Calculated properties

Crystal & Symmetry & Method & Volume [Å3/atom] \\
\hline
GaRu8 & #139 & SevenNet-l3i5 (machine-learned potential) & 14.1 \\
SnInAg6 & #225 & GAM & 20.3 \\